Computed values

We ran DFT-r2SCAN on an O atom (bonded to 1 In and 2 Ga; 2.99 Å from the defect) at an O vacancy (charge 0; the missing O was bonded to 1 In, 2 Ga and 1 Zn; nearest metals In at 1.2 Å, Ga at 1.7 Å, Ga at 2.3 Å, Zn at 2.6 Å and In at 3.6 Å) in InGaZnO4 (amorphous, quench rate = 270 K/ps) (remark: such values missed their lab check; a learned potential made the glass) and found that its nuclear quadrupole coupling constant C_Q of ¹⁷O is 4.78 MHz and its quadrupolar asymmetry is 0.41.